Calculated properties

## near-interfacial H_i defect in an a-Y$_{2}$O$_{3}$/a-SiO$_{2}$ stack, on the a-Y$_{2}$O$_{3}$ side, 3.8 Å from interface 1, bonds: 1 O at charge +2, 3 Y at charge -1
hybrid DFT (HSE06) results
remark: one site in one model; a metastable level; includes a wider rearrangement of the stack; the H stays a proton, with its electrons on the stack's own atoms; not converged with the cell's size; this method missed its lab check; includes rebonding
ε$_{vert}$(0→+1) − E$_{VBM}$(a-Y$_{2}$O$_{3}$): 2.75 eV
E$_{relax}$ after vertical transition (0 → +1): 1.31 eV
mass-weighted atomic displacement on charge capture or emission, ΔQ (+1/0): 13.3 amu^½ Å